First-principles data

YSc2AlC (P4/mmm), neutral Y vacancy, 30-atom cell, from the pure elements / HSE06 (remark: doubtful: it includes the strain energy of another functional's geometry) / formation energy 5.03 eV
YHfN2(11-20) surface (No. 166), 9.8 Å film / HSE06 / calculated band-gap energy 0.00 eV
LiTaCoGa (No. 216), tantalum-site molybdenum, 1 in 8 / PBEsol (remark: doubtful: the moment doesn't fit the electron count, so bands are partly filled on this k-mesh) / cell spin magnetic moment 0.714 μ_B / largest on-site spin moment 0.202 μ_B
In4N3As (No. 25) / HSE06 / D(E) averaged from about 0.4 eV below to about 0.4 eV above E_F 0.055 states/eV per atom
Y2CS (P63/mmc), (11-20) surface, 5.5 Å film / PBEsol / electron affinity (EA) 3.03 eV
CaMgBi(100) surface (No. 139), 9.0 Å film / LDA / D(E) averaged from about 0.2 eV below to about 0.2 eV above E_F 0.378 states/eV per atom
Ti3VC3 (No. 63), titanium-site hafnium (site 2 of 2), 1 in 12 / HSEsol / D(E) averaged from about 0.4 eV below to about 0.4 eV above E_F 0.294 states/eV per atom
LuPb2 (I4/mmm), (101) surface, 7.3 Å film / MS-B86bl / work function φ 3.39 eV